Q: What does PET-OMat-S (machine-learned potential) give for YCrO4 (I41/a) (-1% biaxial strain in the (001) plane)?
A: The energy relative to the unstrained cell is 1.944 meV/atom and the mean in-plane stress, positive in tension is -2.678 GPa.

Task: estimate the PET-OMat-S (machine-learned potential) result for lutetium nickel borocarbide (LuNi2B2C) (I4/mmm) ((110) in-plane biaxial strain of +0.5%).
Answer: energy relative to the unstrained cell 0.638 meV/atom and mean in-plane stress, positive in tension 1.953 GPa

Task: estimate the SevenNet-0 (machine-learned potential) result for Ru2SrBaO6 (Imm2) (under uniaxial strain of +1.5% in the [010] direction).
Answer: energy relative to the unstrained cell 1.022 meV/atom and uniaxial stress, positive in tension 1.677 GPa

Task: estimate the DFT-PBEsol result for In2GeSiO7 (Cm) (under uniaxial strain of -2% in the [010] direction).
Answer: energy relative to the unstrained cell 1.680 meV/atom and uniaxial stress, positive in tension -2.062 GPa

Q: What does MACE-MPA-0 (machine-learned potential) give for BST50 (BaSrTi2O6) (Cm) (strained +1.8% in shear between [100] and [010])?
A: The energy relative to the unstrained cell is 0.282 meV/atom and the shear stress is 0.366 GPa.

Q: What does DFT-PBEsol give for a sheet of AlVSe4 (+0.75% biaxial strain in its plane)?
A: The energy relative to the unstrained cell is 1.082 meV/atom and the mean in-plane stress, positive in tension is 0.589 N/m.

Task: estimate the SevenNet-l3i5 (machine-learned potential) result for V2HfO6 (C222) ((100) in-plane biaxial strain of -3%).
Answer: energy relative to the unstrained cell 6.398 meV/atom and mean in-plane stress, positive in tension -1.606 GPa

Q: What does PBE+D3(BJ) give for aurivilliusite (Hg2OI) (uniaxial ε_[100] = +1.6%, ε⊥ = 0)?
A: The energy relative to the unstrained cell is 2.059 meV/atom and the uniaxial stress, positive in tension is 1.628 GPa.

Q: What does DFT-PBE give for a sheet of molybdenum dioxide (MoO2) (biaxial in-plane strain ε = +2%)?
A: The energy relative to the unstrained cell is 17.65 meV/atom and the mean in-plane stress, positive in tension is 5.839 N/m.

Task: estimate the DFT-r2SCAN result for AlGa2Sb3 (Pm) (under uniaxial strain of +2% in the [001] direction).
Answer: energy relative to the unstrained cell 3.501 meV/atom and uniaxial stress, positive in tension 1.955 GPa

Task: estimate the bond-order (force field) result for Cd2TeSe (P-4m2) (-4.5% biaxial strain in the (001) plane).
Answer: energy relative to the unstrained cell 21.46 meV/atom and mean in-plane stress, positive in tension -2.645 GPa

Q: What does PET-OMat-S (machine-learned potential) give for ordered NiGe0.25Si0.75 (Pm) (strained +2.4% in shear between [001] and [100])?
A: The energy relative to the unstrained cell is 2.674 meV/atom and the shear stress is 2.837 GPa.